Simulation summary

crystal; symmetry; functional; electronic part of the relative permittivity at the r²SCAN level; expt.
La4Pd2ThTe8; I-4; r²SCAN; 11.70; -
Cs6Ta5NbBrF35; P1; r²SCAN; 2.25; -
Al2WO6; P321; r²SCAN; 4.50; -
CaTh4(AsO4)6; P1; r²SCAN; 3.26; -
HfSiO4; I41/amd; r²SCAN; 3.71; HfSiO4 (phase not stated): electronic permittivity 3.8
Cu2Ga2TeSe3; C2; r²SCAN; 10.24; -
ZrTaRu2SbTe; P-4m2; r²SCAN; 16.72; -
Cd2Si2AsP3; C2; r²SCAN; 10.01; -
ilmenite-type ZnGeO3; R-3; r²SCAN; 4.01; -
As6S5; P1; r²SCAN; 6.18; -
Zn2TiO4; R-3; r²SCAN; 3.55; -
BaCaMg4N4; P-3m1; r²SCAN; 5.80; -
Zn2Be3Te5; Cmc21; r²SCAN; 7.16; -
Hg5Cd12SnSe6S12; Cm; r²SCAN; 6.82; -
Ca2Hf3O8; C2/m; r²SCAN; 3.60; -
Zn11SnTe8Se4; P1; r²SCAN; 8.16; -
pyrite-type MgSe2; Pa-3; r²SCAN; 6.42; -
Lu11AgTa4O28; C2; r²SCAN; 4.74; -
GeSi3C4; I-42m; r²SCAN; 6.81; -
Zn9B2N8; P2_13; r²SCAN; 7.16; -
MgCd3S4; Pm-3m; r²SCAN; 7.03; -
GaPaSe4; C2/m; r²SCAN; 6.26; -
Cd7Zn2(OH)Se2S6Cl; P2_1/m; r²SCAN; 5.24; -
Tl3BiI6; P21/c; r²SCAN; 6.10; -
Na3AlTe3; Cmce; r²SCAN; 4.46; -
Na2CuAs; Cmcm; r²SCAN; 9.29; -
cubic barium zirconate; Pm-3m; r²SCAN; 4.48; electronic permittivity 4
Rb2MgZn2Si2H10; P-1; r²SCAN; 3.69; -
Sr4Al6WO16; I-43m; r²SCAN; 2.61; -
CaCu2ZrO4; P2/c; r²SCAN; 4.84; -
Na4Li3Ba8AgTe8F8; P-42m; r²SCAN; 4.43; -
MgZnGaS3Cl; Pc; r²SCAN; 4.26; -